r²SCAN predicts that hexagonal KPF6 [P63/m] has a total magnetic moment per atom of 0.00 μ_B/atom. r²SCAN+rVV10 predicts that Ba2CuO2Br [R-3m] has a total magnetic moment per atom of 0.00 μ_B/atom. r²SCANh predicts that RbTlRe2O8 [I-4] has a total magnetic moment per atom of 0.00 μ_B/atom. r²SCAN predicts that LiBCO4 [I-4] has a total magnetic moment per atom of 0.00 μ_B/atom. r²SCAN+D4 predicts that monoclinic H2IClO5 [Cm] has a total magnetic moment per atom of 0.00 μ_B/atom. r²SCAN predicts that tetragonal Pt2EuSi2 [P4/nmm] has a total magnetic moment per atom of 0.00 μ_B/atom. HSE predicts that trigonal Ba5N2F4 [P3m1] has a total magnetic moment per atom of 0.00 μ_B/atom. r²SCAN+rVV10 predicts that Cs2SbBrCl4 [I4mm] has a total magnetic moment per atom of 0.00 μ_B/atom. r²SCAN gives Mn4FeAl8 [Immm] a total magnetic moment per atom of 0.00 μ_B/atom. GGA-PBE predicts that TaOs2Zn [Fm-3m] has a total magnetic moment per atom of 0.00 μ_B/atom. r²SCAN+rVV10 gives hexagonal ScO2H2Br [P63/mmc] a total magnetic moment per atom of 0.00 μ_B/atom. GGA-PBE gives monoclinic InCsSe2 [C2/c] a total magnetic moment per atom of 0.00 μ_B/atom. r²SCAN+U predicts that RbKMnCl5 [P4/mmm] has a total magnetic moment per atom of 0.00 μ_B/atom. optB86b-vdW predicts that tetragonal LiOH [P4122] has a total magnetic moment per atom of 0.00 μ_B/atom. r²SCAN+rVV10 gives orthorhombic SrCsI2Cl [Pnma] a total magnetic moment per atom of 0.00 μ_B/atom. GGA-PBE predicts that tetragonal ordered Cs0.5Li0.5Cl [P4/nmm] has a total magnetic moment per atom of 0.00 μ_B/atom. GGA-PBE gives tetragonal NiLi2BN [P4/nmm] a total magnetic moment per atom of 0.00 μ_B/atom. r²SCANh gives monoclinic Ta2La2N5F [Cm] a total magnetic moment per atom of 0.00 μ_B/atom. r²SCAN+D4 gives orthorhombic SbBr4Cl [Pmmn] a total magnetic moment per atom of 0.00 μ_B/atom. HSE predicts that AgTaS2 [P63/mmc] has a total magnetic moment per atom of 0.00 μ_B/atom. r²SCAN gives Rb2Co2O5 [Cccm] a total magnetic moment per atom of 0.00 μ_B/atom. r²SCAN gives Ir3HgB2 [P6/mmm] a total magnetic moment per atom of 0.00 μ_B/atom. r²SCAN+rVV10 predicts that tetragonal Y2Ca2Sb2O [I4/mmm] has a total magnetic moment per atom of 0.00 μ_B/atom. r²SCAN+rVV10 predicts that monoclinic AuTlTe3 [C2/c] has a total magnetic moment per atom of 0.00 μ_B/atom. r²SCAN predicts that monoclinic BaB2O4 [C2] has a total magnetic moment per atom of 0.00 μ_B/atom. r²SCAN predicts that tetragonal TiLa2O4 [I4/mmm] has a total magnetic moment per atom of 0.00 μ_B/atom. r²SCAN+rVV10 gives orthorhombic PdKI3 [Cmmm] a total magnetic moment per atom of 0.00 μ_B/atom. r²SCAN gives trirutile WV2O6 a total magnetic moment per atom of 0.00 μ_B/atom. r²SCAN predicts that tetragonal MnCa2Sb2 [P42/mcm] has a total magnetic moment per atom of 0.00 μ_B/atom. r²SCAN+U predicts that monoclinic VMgCl4 [P2/m] has a total magnetic moment per atom of 0.00 μ_B/atom. r²SCAN+rVV10 predicts that hexagonal Mo3VTlS8 [P63/mmc] has a total magnetic moment per atom of 0.00 μ_B/atom. r²SCAN+U+rVV10 predicts that orthorhombic VLi2Cl4 [Imma] has a total magnetic moment per atom of 0.00 μ_B/atom.